{"compound": "ε-Cu3Sn(100) slab", "space_group": "No. 59", "system": "t_film = 6.4 Å", "method": "PBEsol", "D(E) averaged from about 0.2 eV below to about 0.2 eV above E_F [states/eV per atom]": 0.364}
{"compound": "CaZn2Sb2 (calcium zinc antimonide)", "space_group": "No. 164", "method": "PBE", "D(E) averaged from about 0.2 eV below to about 0.2 eV above E_F [states/eV per atom]": 0.043}